| compound | symmetry | case | theory | remark | result |
|---|---|---|---|---|---|
| monoclinic ZnHgS<sub>2</sub> | Cm, monoclinic | (30-1) slab, terminated by Hg<sub>2</sub>Zn<sub>2</sub>S<sub>3</sub> over S and, on the other side, terminated by S over Hg<sub>2</sub>Zn<sub>2</sub>S<sub>3</sub> | r²SCAN | - | mean surface energy 0.39 J/m²; mean tensile surface stress averaged over directions 0.2 N/m |
| tetragonal Al<sub>2</sub>BeSiN<sub>4</sub> | I-42m, tetragonal | V<sub>Al</sub> center, at the chemical potential limit most favorable to the defect | r²SCAN with HSE06 band edges | - | formation energy with Fermi level in mid gap 7.44 eV |
| cubic VTi<sub>3</sub>N<sub>4</sub> | Pm-3m, cubic | Mg in dilute solid solution | r²SCAN | it replaces V; with a chemical potential of -1.68 eV for the replaced atom | heat of solution from its element -1.65 eV |
| orthorhombic IrSbS | Pca2<sub>1</sub>, orthorhombic | (010) slab, terminated by S over Ir, from the bulk band edges | r²SCAN | - | ionization energy 5.87 eV |